[r2SCAN ΔSCF on r2SCAN+rVV10 geometries] monoclinic HfO2(-111) hydroxylated to 2.3 bridged and 2.3 terminal OH groups/nm², surface Hf atom (bonded to 5 O, and to S of the adsorbate; 1.6 Å below the adsorbate-free surface's top heavy atom) beside adsorbed atomic S, adsorption density 0.76 nm⁻² (remark: its lab check passed, but had no case like this; a bond of the surface opens; less sure for a transition metal in a compound): XPS chemical shift of Hf 4f7/2 from the substrate component = -0.02 eV, initial-state part of BE(Hf 4f7/2) − BE(substrate Hf 4f7/2) = -0.10 eV, Hf 4f7/2 final-state shift vs. the substrate line = 0.08 eV